Within r²SCAN+rVV10, HgCaSrAs2 (space group Cmc2_1, No. 36) is found to have an electron occupation of the 5d subshell per mercury atom of 9.9, a barycentre of the filled part of the Hg 5d band referenced to the valence band edge E_v of -7.54 eV, an electron occupation of the 4s subshell per arsenic atom of 1.8, a barycentre of the filled part of the As 4s band referenced to the valence band edge E_v of -10.51 eV, an electron occupation of the 4p subshell per arsenic atom of 4.7 and a barycentre of the filled part of the As 4p band referenced to the valence band edge E_v of -2.06 eV.
Within r2SCAN, Ni8GeP2 (space group Immm, No. 71) is found to have an electron occupation of the 3p subshell per phosphorus atom of 3.8 and a normalized first moment of the occupied P 3p projected density of states about E_F of -6.03 eV.
AcLa2O4Br (space group P4/mmm, No. 123) was studied in r2SCAN, where its electron occupation of the 5f subshell per actinium atom equals 0.4, its barycentre of the filled part of the Ac 5f band referenced to the valence band edge E_v equals -1.01 eV, its electron occupation of the 2p subshell per oxygen atom equals 4.7, its barycentre of the filled part of the O 2p band referenced to the valence band edge E_v equals -1.23 eV, its electron occupation of the 4p subshell per bromine atom equals 5.5 and its barycentre of the filled part of the Br 4p band referenced to the valence band edge E_v equals -2.56 eV.
Within r2SCAN, SnAl2O4F2 (space group Pnma, No. 62) is found to have an electron occupation of the 2p subshell per oxygen atom of 5.1, a barycentre of the filled part of the O 2p band referenced to the valence band edge E_v of -2.24 eV, an electron occupation of the 2p subshell per fluorine atom of 5.7 and a barycentre of the filled part of the F 2p band referenced to the valence band edge E_v of -3.75 eV.
RbSH·H2O (space group Cmc2_1, No. 36) was studied in r²SCAN+rVV10, where its electron occupation of the 3p subshell per sulfur atom equals 4.9 and its barycentre of the filled part of the S 3p band referenced to the valence band edge E_v equals -1.02 eV.
Within r²SCAN+rVV10, Np2URb2S6 (space group C2/m, No. 12) is found to have an electron occupation of the 4p subshell per rubidium atom of 6.0, a barycentre of the filled part of the Rb 4p band referenced to the valence band edge E_v of -11.58 eV, an electron occupation of the 6d subshell per uranium atom of 2.3, an electron occupation of the 5f subshell per uranium atom of 2.9, a barycentre of the filled part of the U 5f band referenced to the valence band edge E_v of -0.93 eV and an electron occupation of the 6d subshell per neptunium atom of 1.9.
Within r2SCAN, SnInBa (space group Imm2, No. 44) is found to have an electron occupation of the 5s subshell per tin atom of 1.4, a normalized first moment of the occupied Sn 5s projected density of states about E_F of -7.56 eV, an electron occupation of the 5p subshell per tin atom of 3.4 and a normalized first moment of the occupied Sn 5p projected density of states about E_F of -2.18 eV.
MgIn4SnS8 (space group R3m) was studied in r2SCAN, where its electron occupation of the 3p subshell per sulfur atom equals 4.8 and its normalized first moment of the occupied S 3p projected density of states about E_F equals -3.81 eV.